Simulation summary

Sn3S5Se (P3m1) (at 1.5 GPa) was studied in PBE+D3(BJ), where its change in volume equals -4.304 %.
Within DFT (PBEsol), Ag₂PdPbO₄ (I-4m2) (pressurized to 4.5 GPa) is found to have a change in volume of -4.223 %.